Compound  Case  Theory  Remark  Result
a free-standing (100) film of 6 cation layers cut from antipolar orthorhombic (Pbca) ZrO2  indexed on a 10.1 × 5.3 × 5.1 Å cell, bare  HSE06 on r2SCAN+rVV10 geometries  not checked against measurements; the k-mesh can miss a band edge  electron affinity from the bulk CBM, averaged over both surfaces 3.05 eV
a free-standing (100) film of 6 cation layers cut from polar orthorhombic (Pca21) Hf0.5Zr0.5O2  polar axis c, Hf and Zr in alternate planes, with 2 HCl taken up on each face per 26 Å² cell  one-shot HSE06 on r2SCAN+rVV10 orbitals and geometries  not checked against measurements; sensitive to the arrangement of H; the k-mesh can miss a band edge  bulk-based EA of the positively polarized surface 3.73 eV; bulk-referenced electron affinity (negative polarization face) 3.97 eV
unsupported 8-cation-layer HfO2 (100) slab cleaved from the tetragonal P42/nmc phase  orientation given for a 3.6 × 3.6 × 5.2 Å bulk cell, top and bottom each with 1 × (O exchanged for 2 F) per 37 Å²  HSE06 on r2SCAN+rVV10 geometries  not checked against measurements; it may have no barrier to the lower form; only metastable; the k-mesh can miss a band edge  χ (from bulk CBM, face with higher E_vac) 3.84 eV; bulk-based EA of the surface with the lower E_vac 3.19 eV